Mg2CrBi (Cmmm)
functional: r²SCAN+rVV10
largest atomic moment: 3.19 μB
magnetisation: 0.00 T
size of the spin polarisation at Fermi level: 0.00 %